[PBEsol on rescaled r2SCAN geometries] Mo in Im-3m, cleavage through a sheet of Y on Mo sites in the (100) plane, 2.52 Y per nm² or 1 per 4 primitive cells of the plane, neutral cell, cut between atomic planes 1.58 Å apart (remark: not checked against measurements; may be of another magnetic state): change in the rigid work of separation per Y atom (from the pure crystal's) = -2.57 eV, peak traction (in rigid separation, estimated at r2SCAN's peak opening) = 35.6 GPa, relative change in the peak traction (from the pure crystal's, estimated at r2SCAN's peak opening) = -15.6 %